| Crystal | Case | Method | Remark | Migration volume ΔVm = ∂Em/∂P [Å³] | dE_m/dε for in-plane biaxial strain, (001) plane (ε > 0 in tension, min. over orientations) [meV/%] | dE_m/dε for in-plane biaxial strain, (001) plane (ε > 0 in tension, max. over orientations) [meV/%] | Lower limit over orientations of the slope of hopping barrier versus tensile strain, uniaxial loading along [110] [meV/%] | (∂Em/∂ε)_max over orientations, uniaxial stress along [110], tension positive [meV/%] |
|---|---|---|---|---|---|---|---|---|
| c-Si | Ni hopping between interstitial positions, path: the lowest for long-range travel, charge 0 | r2SCAN | a rival form or path lies close; this method missed its lab check | -4.2 | 30 | 35 | 11 | 22 |